## HfZrO4 (Pc), Ga on Hf's site next to Sr on Hf's site, polar orthorhombic phase, Hf and Zr in alternate (001) planes, charge -3, atom: Sr with 8 O at 2.34 to 3.10 Å, part of the defect
PBEsol ΔSCF on r2SCAN geometries results
remark: such values missed their lab check, which had only other elements
core-level Sr 3d binding-energy shift (relative to Sr on Hf's site at charge -2): 0.15 eV